First-principles data

DFT-r2SCAN predicts that Hf2B2N (P-6m2) has a bulk modulus B of 264 GPa.
DFT-r2SCAN gives a (2 1 0) slab of cubic NiTiZn2 (F-43m, cubic) (without spin polarization) a work function Φ of 4.3 eV.
r2SCAN+rVV10 gives cubic AuPtSr2 (Fm-3m, cubic) a formation energy of -0.8 eV atom⁻¹.
DFT-r2SCAN gives Chevrel-phase Mo6S8Th a theoretical density of 6.42 g/cm³, an E_hull (compound itself excluded from the hull) of -29 meV atom⁻¹ and an atomisation energy per atom of 5.33 eV atom⁻¹.